DFT results

| Compound | Space group | System | Functional | Remark | Result |
|---|---|---|---|---|---|
| Pd | Fm3̄m | Pd-site Rh impurity at the edge dislocation (b = 1/2⟨110⟩), b = 1/2⟨110⟩, line direction ⟨112⟩, slip plane (111), defect spacing of 9.5 Å along the line | GGA-PBEsol | - | distance from Rh to its nearest atom (at the core) 2.58 Å; Löwdin charge of Rh (at the core) 0.14 e; distance of its best site from the core's centre 4.2 Å; excess Voronoi volume of its best site in the clean core -2.2 % |
| Si | Fd-3m | Rh on Si's site at the Frank partial of vacancy type, Burgers vector 1/3⟨111⟩, line along ⟨110⟩, fault plane (111), core structure: 5/7 ring, with every atom fourfold, one defect per 15.4 Å of line | r²SCAN | - | distance from Rh to its nearest atom (in the bulk, charge +1) 2.33 Å; Löwdin charge of Rh (in the bulk, charge +1) 0.17 e |
| interstitial Rh in amorphous TeO₂ | - | charge state q = 0, lowest-energy site per supercell, averaged over supercells | r²SCAN | this method missed its lab check; a learned potential made the glass | distance from Rh to its nearest atom 2.07 Å |
| interstitial Rh in amorphous GeSe | - | charge state q = 0, lowest-energy site per supercell, averaged over supercells | r²SCAN | this method missed its lab check; a learned potential made the glass | distance from Rh to its nearest atom 2.37 Å |